Calculated properties

Crystal  Case  Method  Remark  Result
alpha-AlF<sub>3</sub> (01-12), 5-fold coordinated site  ligand transfer F* + AlCl(CH3)2 → Cl* + AlF(CH3)2, which hands Cl to a top Al atom (originally bonded to 5 F; already with 2 Cl in place of as many F), 1.92 nm² supercell  ωB97M-V//r²SCAN+rVV10  not checked against measurements; other bonds change too  ΔE from separated reactants to adsorbed products, prior to desorption -0.99 eV
amorphous ZrO<sub>2</sub> network  reaction Zr-O + H2S → Zr-SH + H-O of one molecule with one Zr-O bond, for one representative 2.04 Å Zr–O bond, attacked Zr coordinated by 6 O, leaving O by 3 Zr, at 106° and 142° to the breaking bond  r²SCAN+rVV10  this method missed its lab check on reaction energies; a learned potential made the glass; other bonds change too; the search is unsure in glasses with a metal; the attacked bond doesn't fully break  energy of reaction from the separated gas molecule and glass, negative when energetically favored 1.49 eV
the reaction Hf(NH3)Cl* → Hf(NH3)* + Cl* on Hf/N-terminated HfN(100)  -  RPBE//rev-vdW-DF2  this method puts whole depositions too far uphill  reaction energy at infinite separation of the adsorbed species 0.49 eV
amorphous GeS<sub>2</sub> network  reaction S-S + H2 → S-H + H-S of one molecule with one S-S bond, at one 2.06 Å bond picked for a low transition state, for a low product and as typical, with the attacked S bonded to 1 S and 1 Ge, and the leaving S to 1 S and 1 Ge at an angle of 101° to the bond  rev-vdW-DF2 on r²SCAN+rVV10 geometries  the same calculation in r2SCAN+rVV10 missed its lab check on reaction energies; a learned potential made the glass  energy of reaction from the separated gas molecule and glass, negative when energetically favored -0.93 eV
surface reaction CH<sub>2</sub>CH(CH<sub>2</sub>)O(ads) + O(ads) → CH<sub>2</sub>CH(CH)O(ads) + OH(ads) on Rh(100)  -  rev-vdW-DF2  not checked against measurements  reaction energy at infinite separation of the adsorbed species 0.09 eV
the reaction cyclo[CCCH2CH2CHCHCH2CH2]* → cyclo[CCCH2CH2CCHCH2CH2]* + H* on Ir(100)  -  RPBE//rev-vdW-DF2  not checked against measurements  reaction energy at infinite separation of the adsorbed species -0.45 eV
amorphous GeSe2  reaction Ge-Se + HCl → Ge-Cl + H-Se of one molecule with one Ge-Se bond, at one 2.44 Å bond picked for a low transition state, with the attacked Ge bonded to 2 Se, and the leaving Se to 2 Ge at an angle of 94° to the bond  r²SCAN+rVV10  this method missed its lab check on reaction energies; a learned potential made the glass; the attacked bond doesn't fully break  energy of reaction from the separated gas molecule and glass, negative when energetically favored -0.10 eV
dissociation of adsorbed SiCl2CH3 into adsorbed SiClCH3 and Cl on the Si/Ti-terminated Ti5Si3(0001) surface  -  optB88-vdW//rev-vdW-DF2  not checked against measurements; the program warned about an electronic state  reaction energy at infinite separation of the adsorbed species -1.18 eV
the reaction Cu(cod)* → Cu(cyclo[CCH2CH2CHCHCH2CH2CH])* + H* on Al/Cu-terminated θ-CuAl2(101)  cod: 1,5-cyclooctadiene  rev-vdW-DF2  this method puts whole depositions too far uphill  reaction energy at infinite separation of the adsorbed species 0.07 eV
surface reaction SiHCl<sub>3</sub>(ads) → SiHCl<sub>2</sub>(ads) + Cl(ads) on Ni/Si-terminated NiSi(111) initially covered with PF<sub>3</sub> at 2.6 per nm²  supercell area of 1.16 nm²  r²SCAN+rVV10//rev-vdW-DF2  not checked against measurements  reaction energy at infinite separation of the adsorbed species -1.61 eV
phosphosilicate glass with one P to eight Si (modelled as Si32P4O74)  reaction P-O + CH3OH → P-OCH3 + H-O of one molecule with one P-O bond, at one 1.59 Å bond picked for a low product, with the attacked P bonded to 4 O, and the leaving O to 2 P at an angle of 132° to the bond  PBE0-D3(BJ) on r²SCAN+rVV10 geometries  the same calculation in r2SCAN+rVV10 missed its lab check on reaction energies; the glass is a bond-switching model  energy of reaction from the separated gas molecule and glass, negative when energetically favored -0.81 eV
H-terminated InN(000-1) apart from the reaction site  reaction CH3* + H* → CH4(g) (recombinative desorption) at two neighbouring top atoms (N-CH3 and N-H), three-quarters of the surface atoms H-terminated, A = 1.30 nm² per cell  rev-vdW-DF2//r²SCAN+rVV10  not checked against measurements; its electronic state is in doubt  surface reaction energy excluding product desorption 3.53 eV; product desorption energy 0.12 eV
surface decomposition of CH<sub>3</sub>CH(CH<sub>3</sub>)NCCH<sub>3</sub>* to CH<sub>3</sub>C(CH<sub>3</sub>)NCCH<sub>3</sub>* + H* on the Al termination of NiAl(100)  -  r²SCAN+rVV10//rev-vdW-DF2  not checked against measurements  reaction energy at infinite separation of the adsorbed species 0.41 eV
decomposition of surface-bound PFO to surface-bound PF and oxygen adatom on Pt(111)  -  optB88-vdW//rev-vdW-DF2  not checked against measurements  reaction energy at infinite separation of the adsorbed species 0.77 eV
the reaction SiH3CH3* → SiH2CH3* + H* on Si-terminated tetragonal MoSi2(112) precovered with 4.0 N(CH3)2 per nm²  1.24 nm² cell  RPBE//rev-vdW-DF2  not checked against measurements  reaction energy at infinite separation of the adsorbed species 0.30 eV
β-Si<sub>3</sub>N<sub>4</sub>(0001) slab capped with 6.0 NH<sub>2</sub>/nm² and 6.0 NH/nm²  etch step (*N)SiF3 + H2S(g) → *NH + SiF3(SH)(g) (H2S breaking the last Si-N back bond; once the site has reacted with 2 HF; the site also has a dative bond), cell area 1.50 nm²  rev-vdW-DF2//r²SCAN+rVV10  not checked against measurements; other bonds change too; the reference surface relaxed to a lower form  E<sub>rxn</sub> (non-interacting products minus non-interacting reactants) 0.33 eV; reaction energy before product desorption (relative to isolated reactants) -0.41 eV; desorption energy of the gas-phase product 0.74 eV
otherwise hydrogen-terminated Ge(001) 2x1 surface  reaction Si2Cl6(g) → SiCl3* + SiCl3* (dissociative adsorption) at the two atoms of one dimer (bare Ge and bare Ge), 2.56 nm² supercell  rev-vdW-DF2//r²SCAN+rVV10  not checked against measurements; other bonds change too  reaction energy from separated reactants to product -1.99 eV
fluorinated bixbyite Y<sub>2</sub>O<sub>3</sub>(111), with 9.3 F per nm²  etch step *YF3 + *O + HF(g) + HF(g) → *YF3-F + *O-H + HF(g) (HF splitting its H-F bond over YF3 and O, with a second HF as the proton's relay), cell area 1.94 nm²  HSE06-D3(BJ)//r²SCAN+rVV10  not checked against measurements; an adsorbed atom ends beneath the surface; the surface has many forms, and lower ones may exist  ΔE<sub>rxn</sub> (separated reactants → separated products, best site found) -0.62 eV
Si<sub>0.5</sub>Ge<sub>0.5</sub>(100)(2×1) with two F per dimer (one on each atom)  etch step H(g) → H (on the site's neighbour Ge), with the surface's Ge-Ge parted (the first reaction of H• near the Si-Ge back bond of (*Ge)(*GeF)(*Si)SiF), near the site: one Ge that starts bonded to Si at 2.39, Ge at 2.44, Ge at 2.44 and Ge at 2.45 Å, 1.22 nm² cell  HSE06-D3(BJ)//r²SCAN+rVV10  not checked against measurements; one random arrangement of the alloy  product energy relative to the separated reactants -0.97 eV
hydroxylated m-HfO<sub>2</sub>(001) slab carrying 7.6 bridging OH groups per square nanometre  reaction O-H* + (O)2Zr(C5H5)(NMe2)* → (O)3Zr(C5H5)* + HNMe2 (later ligand exchange; following O-H* + ZrCp(NMe2)3 → O-Zr(C5H5)(NMe2)2* + HNMe2 and then O-H* + O-Zr(C5H5)(NMe2)2* → (O)2Zr(C5H5)(NMe2)* + HNMe2; the grafted Zr is bonded to three O of the surface), cell area 1.06 nm²  rev-vdW-DF2//r²SCAN+rVV10  not checked against measurements  reaction energy to the separated products 1.66 eV; best-site reaction energy to the separated products 0.44 eV; surface reaction energy before desorption of the gaseous product 0.44 eV; gaseous product desorption energy 1.21 eV
amorphous SiO<sub>2</sub> (OH/Si = 1/6, modeled as Si<sub>36</sub>O<sub>75</sub>H<sub>6</sub>)  reaction Si-OH + H2S → Si-SH + H2O of one molecule with one Si-OH bond, single site chosen for low TS energy, bond length: 1.61 Å, attacked Si coordination: 4 O, leaving O coordination: 1 H + 1 Si, bond angle at that O: 119°  r²SCAN+rVV10  this method missed its lab check on reaction energies; the glass is a bond-switching model  reaction energy E<sub>rxn</sub> (w.r.t. the isolated molecule and bare glass, by-product outgassed, negative if downhill) 0.63 eV
reaction Al(C2H5)(hfac)* → Al(hfac)* + C2H5* on Al/Cu-terminated η2-CuAl(001) (axes b < c < a)  hfac: hexafluoroacetylacetonate  optB88-vdW//rev-vdW-DF2  this method puts whole depositions too far uphill  reaction energy at infinite separation of the adsorbed species 0.57 eV
the reaction Pt(PF3)2* → Pt(PF3)* + PF3* on Si-terminated PtSi(011) (axes b < a < c) precovered with 10.1 Si per nm²  1.58 nm² cell  RPBE//rev-vdW-DF2  this method puts whole depositions too far uphill  reaction energy at infinite separation of the adsorbed species 0.34 eV
a-Si<sub>2</sub>N<sub>2</sub>O with coverages of 1.7 nm⁻² for NH<sub>2</sub>, 3.4 nm⁻² for OH and 3.4 nm⁻² for NH  etch step (*NH)2(*O)Si(OH) + HF(g) + H2O(g) → (*NH)2(*O)SiF + H2O(g) + H2O(g) (HF replacing OH, with H2O as the proton's relay), at the silicon atom that originally has 1.62 and 1.66 Å Si-O bonds and 1.70 and 1.73 Å Si-N bonds, losing the 1.62 Å bond, 1.18 nm² per cell  RPBE//r²SCAN+rVV10  not checked against measurements; its edge-sharing tetrahedra may be unusually reactive; one patch of a glass that a learned potential made; one site of one small amorphous model; the surface is metastable, as it has a lower form  E<sub>rxn</sub> (non-interacting products minus non-interacting reactants) -0.38 eV; reaction energy before product desorption (relative to isolated reactants) -0.37 eV; total desorption energy of the two gaseous products 0.00 eV